Computed values

1. SiO2/GaN(1-100) stack, O atom (bonded to 1 Si at 1.60 Å and 1 Ga at 1.83 Å with an angle of 126°; 5.1 Å from the defect's centre; 0.9 Å into the amorphous SiO2 from the interface) at an N vacancy (charge -1; 3.4 Å into the GaN from the interface) in a stack: HSE (remark: one small model of the interface) ground-state O partial charge from intrinsic atomic orbitals -0.86 e
2. reaction NiCp(NO)* → Ni(cyclo[CCHCHCHCH])(NO)* + H* on Al-terminated NiAl(100): r2SCAN+rVV10//rev-vdW-DF2 (remark: the same calculation in rev-vdW-DF2 missed its lab check; an adsorbate's ring lies on the surface, and has nearly left its metal; it probably has a faster way to split) activation energy from the adsorbed reactant 1.46 eV
3. freestanding ZrO2 membrane with (001) faces and 6 cation layers, derived from the polar oIII polymorph (Pca2_1), Ps ∥ c, 1×2, 2 OH⁻ added on the face the polarization points toward and 2 H⁺ on the opposite face, 1 Ta for Zr with 1 N for O per 53 Å² cell, dopants in the first cation layer at the face the polarization points away from: r2SCAN on r2SCAN+rVV10 geometries (remark: not checked against measurements; sensitive to the arrangement of H) change in vacuum-level offset upon doping (positive-polarization face minus negative-polarization face) -1.14 eV
4. SnS-type SnSiSSe monolayer with Si and S on top and Sn and Se on the bottom, zero-polarization structure, full cell relaxation: GGA-PBEsol (remark: not checked against measurements; the gap closes away from the polar form, so it's sensitive to the k-mesh) total-energy difference E − E(polar) 267.36 meV per 4-atom cell
5. atom of chlorine bound to the silicon-terminated (10-12) face of TaSi2 already covered with 7.9 bromine atoms per square nanometer, slab cell with a surface area of 1.53 nm²: rev-vdW-DF2 (remark: the surface itself rearranges; the layer rearranges into a lower form than its reference; may include a further rebuilding of the surface) net QTAIM charge on the adsorbate -0.71 e, change in work function due to adsorption -0.10 eV, highest adsorbate normal-mode frequency (harmonic approximation) 289 1/cm
6. In-substituted hexagonal MoSi2(10-11) (one Mo site, 2.4 Å below the Si-terminated surface): RPBE on rescaled rev-vdW-DF2 geometries (remark: the same calculation in rev-vdW-DF2 missed its lab check on pure metals; metastable, as a structure with a displaced host atom lies over 1 eV lower) substitution energy E_sub with InH3 gas minus 3/2 H2 as the In reservoir and solid Mo as the Mo reservoir 2.42 eV, segregation energy relative to the equivalent site 4.6 Å below the surface (negative if this site is favored) -0.54 eV
7. monoclinic ZrO2 (P21/c, #14), chlorine–vacancy defect pair (Cl_O–Vac_O), charge 0, spin 1/2, on the O site with 3 Zr at a mean 2.09 Å and the O site with 3 Zr at a mean 2.09 Å, about C1 symmetry, nucleus: Zr with 7 O at 2.07 to 2.27 Å, 3.09 Å from the atom with the most spin: HSE (remark: not checked against measurements) quadrupolar coupling constant of ⁹¹Zr -10.1 MHz, EFG asymmetry parameter η 0.54
8. non-crystalline In–Ga–Zn oxide with [In]:[Ga]:[Zn] = 10:1:1, O atom (of a hydroxyl; neighbours In at 2.01 Å (which has 5 O), In at 2.16 Å (6 O), In at 2.49 Å (5 O); H at 1.043 Å; 1.04 Å from the defect) at interstitial H (charge +1; as a hydroxyl; nearest metals In at 2.5 Å, In at 2.6 Å, In at 2.6 Å, In at 2.7 Å and In at 3.2 Å): r2SCAN with half a core hole (remark: such values missed their lab check; a learned potential made the glass) O K-edge absorption onset shift relative to the same atom without the defect 1.75 eV, shift in the center of gravity of the O K-edge absorption relative to the same atom without the defect 1.67 eV
9. one Ru adatom at the A step of Au(111), the step with a square microfacet: transition-state theory on PBEsol with r2SCAN+rVV10's prefactor (remark: the same calculation in r2SCAN+rVV10 missed its lab check on barriers; the adatom is metastable, as it's lower once it enters or rearranges the surface; the prefactor is assumed, and may be tenfold off; only a scale, as the barrier is under 3 kT) step-edge exchange rate per path for adatom descent at 25 °C 2e+12 s⁻¹, step-edge exchange rate per path for adatom descent at 100 °C 2.1e+12 s⁻¹, step-edge exchange rate per path for adatom descent at 250 °C 2.1e+12 s⁻¹, step-edge exchange rate per path for adatom descent at 400 °C 2.2e+12 s⁻¹
10. Si (Fd-3m, #227), Nb_Si at the 90° Shockley partial, Burgers vector 1/6⟨112⟩, line along ⟨110⟩, glide plane (111), core structure: glide set, with the double-period reconstruction, one defect per 15.4 Å of line: HSE06 on r2SCAN geometries (remark: the same calculation in r2SCAN missed its lab check) defect–dislocation interaction energy at defect charge q = 0, with attraction counted as positive 1.43 eV, defect–dislocation interaction energy at defect charge q = +1, with attraction counted as positive 1.31 eV, defect–dislocation interaction energy at defect charge q = -1, with attraction counted as positive 1.33 eV
11. a-InZnO (In:Zn = 1:2), Zn atom (bonded to 4 O; 2.62 Å from the defect) at interstitial H (charge +1; as a hydroxyl; nearest metals Zn at 2.5 Å, In at 2.6 Å, Zn at 2.6 Å, Zn at 2.6 Å and In at 3.0 Å): HSE06 on r2SCAN geometries (remark: such values missed their lab check; a learned potential made the glass; includes a lasting rearrangement of the glass) ⁶⁷Zn NQCC (C_Q) 19.8 MHz
12. SiH4 adsorbed on Ni-terminated δ-Ni2Si(100) (axes b < a < c) precovered with 5.7 Cl per nm², 1.05 nm² cell: rev-vdW-DF2 net QTAIM charge on the adsorbate 0.14 e, change in work function due to adsorption -0.32 eV, highest adsorbate normal-mode frequency (harmonic approximation) 2189 1/cm
13. non-crystalline In–Ga–Zn oxide with [In]:[Ga]:[Zn] = 1:2:1, O atom (bonded to 1 In, 1 Ga and 1 Zn; 3.05 Å from the defect) at an O vacancy holding one H (charge +1; as H on metal; the missing O was bonded to 2 In and 1 Ga; nearest metals Ga at 1.9 Å, In at 2.3 Å, In at 2.3 Å, Zn at 3.0 Å and In at 3.7 Å): HSE06 on r2SCAN geometries (remark: such values missed their lab check; a learned potential made the glass) C_Q(¹⁷O) 5.65 MHz
14. amorphous In-Ga oxide (In:Ga = 1:2), O atom (bonded to 2 In and 1 Ga; 2.57 Å from the defect) at an O vacancy holding one H (charge +1; as H on metal; the missing O was bonded to 1 In and 3 Ga; nearest metals Ga at 1.9 Å, Ga at 1.9 Å, Ga at 2.2 Å, In at 2.3 Å and Ga at 3.4 Å): r²SCAN (remark: such values missed their lab check; a learned potential made the glass) C_Q(¹⁷O) -4.05 MHz, EFG asymmetry parameter η 0.71
15. dissociation of adsorbed AlCl3 into adsorbed AlCl2 and Cl on N(CH3)2-precovered Al/Sc-terminated Al3Sc(111) (4.3 N(CH3)2/nm²), slab cell with a surface area of 1.16 nm²: r2SCAN+rVV10//rev-vdW-DF2 (remark: the same calculation in rev-vdW-DF2 missed its lab check on clean surfaces' barriers; the saddle has no imaginary mode on a rigid slab; the surface itself rearranges; it binds differently on the clean surface) ΔE_TS relative to the clean surface (gas-phase reference for both) 0.73 eV
16. Si3H8(ads) → SiH3SiH2(ads) + SiH3(ads) on the Si-terminated (111) surface of NiSi2 at a PF3 precoverage of 1.7 nm⁻², slab cell with a surface area of 1.15 nm²: harmonic transition-state theory on rev-vdW-DF2 (remark: this method missed its lab check on clean surfaces' barriers; any barrier to entering the layer is left out; only an estimate, as no saddle converged) decadic logarithm of the reactive sticking coefficient at 300 °C in the absence of blocking by the layer -6.6
17. amorphous Ga-Zn oxide (Ga:Zn = 1:5), Ga atom (neighbours O at 1.81, 1.84 and 1.85 Å; H at 1.61 Å; nearest metal Zn at 2.95 Å; 1.61 Å from the defect) at an O vacancy holding one H (charge +1; as H on metal; the missing O was bonded to 1 Ga and 3 Zn; nearest metals Zn at 1.9 Å, Ga at 2.0 Å, Zn at 2.0 Å, Zn at 2.4 Å and Zn at 3.1 Å): HSE06 on r2SCAN geometries (remark: such values missed their lab check; a learned potential made the glass; the sign means little, as η is near 1) C_Q(⁷¹Ga) -8.3 MHz, EFG asymmetry parameter η 0.95
18. the reaction SiH3CH3* → CH3* + SiH3* on Si-terminated tetragonal WSi2(112) precovered with 4.8 CH3 per nm², 1.24 nm² cell: harmonic transition-state theory on optB88-vdW//rev-vdW-DF2 (remark: the same calculation in rev-vdW-DF2 missed its lab check on clean surfaces' barriers; the surface itself rearranges; the layer rearranges into a higher form than its reference, and a lower one may exist; DFT didn't follow the whole path; further bonds break past the saddle) base-10 logarithm of the forward reaction rate constant in s⁻¹ at 200 °C -9.6, base-10 logarithm of the forward reaction rate constant in s⁻¹ at 300 °C -6.1, base-10 logarithm of the forward reaction rate constant in s⁻¹ at 400 °C -3.6, log10 of the reverse rate constant in s⁻¹ at 300 °C, per site at unit coverages 3.6, decadic logarithm of the reactive sticking coefficient at 300 °C in the absence of blocking by the layer -18.7
19. gaseous SrCl, name: strontium monochloride: G0W0@ωB97X-D3(BJ)//ωB97X-D3(BJ) (remark: not checked against measurements) IE of occupied level 1, numbered from the top with degenerate levels merged 5.8 eV, IE of occupied level 2, numbered from the top with degenerate levels merged 10.4 eV, IE of occupied level 3, numbered from the top with degenerate levels merged 10.9 eV, IE of occupied level 4, numbered from the top with degenerate levels merged 22.7 eV
20. tin on the gallium site near the interface of a-HfO2 on a-InGa3Zn2O8, within non-crystalline InGa3Zn2O8, 1.2 Å from interface no. 1: TASK (remark: one site in one model; one charge is only metastable; includes a wider rearrangement of the stack; the same calculation in HSE06 missed its lab check) trap energy E_T − E_V for the +1/0 transition, with respect to the a-InGa3Zn2O8 valence band 4.50 eV
21. isolated W adatom on Cu(100) covered with 0.25 ML of C: r2SCAN+rVV10 (remark: this method missed its lab check on metal adatoms; functionals disagree on its spin; the added element's arrangement is assumed; one such structure, met by chance) free-atom-referenced adsorption energy once the atom has entered or restructured the surface -5.951 eV
22. bare (10-10) face of GaN, surface Ga atom (bonded to 3 N, and to Co of the adsorbate; 0.1 Å above the adsorbate-free surface's top heavy atom) beside intact adsorbed CoCp(CO)2, surface coverage 1.01 nm⁻²: r2SCAN ΔSCF on r2SCAN+rVV10 geometries (remark: its lab check passed, but had no case like this; its calibration, in a metal, may not carry over) Ga 2p3/2 core ionization energy (relative to the vacuum level of the surface with no adsorbate, calibrated using one experimental peak) 1122.02 eV
23. a-GaZnO (Ga:Zn = 5:1), Zn atom (neighbours O at 1.88, 1.95, 2.00 and 2.07 Å; nearest metal Ga at 2.98 Å; 2.33 Å from the defect) at interstitial H (charge +1; as a hydroxyl; nearest metals Ga at 2.3 Å, Zn at 2.3 Å, Ga at 2.6 Å, Ga at 2.7 Å and Ga at 2.8 Å): LAK on r2SCAN geometries (remark: such values missed their lab check; a learned potential made the glass; includes a lasting rearrangement of the glass) ⁶⁷Zn NQCC (C_Q) 25.8 MHz, EFG asymmetry parameter η 0.60
24. orthorhombic-phase (100) Hf0.5Zr0.5O2 on top of a-SiO2, Zr atom (bonded to 1 H at 2.00 Å and 6 O at 2.05 to 2.21 Å; bonded to the added H; 1.6 Å into the orthorhombic Hf0.5Zr0.5O2 from the interface) at an O vacancy with added H (charge +1; 0.8 Å into the orthorhombic Hf0.5Zr0.5O2 from the interface) in a stack: r2SCAN ΔSCF on HSE06 geometries (remark: atoms' shifts narrowly missed their lab check; one small model of the interface; the alloy is an ordered stand-in) ΔBE Zr 3d vs. the mean reference line in pristine orthorhombic Hf0.5Zr0.5O2 0.21 eV